Simulation summary

Y2PtCu in No. 38 by LDA (VWN) -> density of states N(E) averaged over approximately EF ± 0.2 eV 0.651 states/eV per atom, Fermi velocity averaged over the Fermi surface 4.137 10⁵ m/s
BaSr2Mg in No. 99 by WC -> density of states N(E) averaged over approximately EF ± 0.2 eV 1.118 states/eV per atom, Fermi velocity averaged over the Fermi surface 2.567 10⁵ m/s
AuCd in No. 62, in the unit cell of AuGa by r²SCAN -> density of states N(E) averaged over approximately EF ± 0.2 eV 0.277 states/eV per atom
MgTi2Pd3 in P4/mmm by r2SCAN+D3(BJ) -> density of states N(E) averaged over approximately EF ± 0.2 eV 0.979 states/eV per atom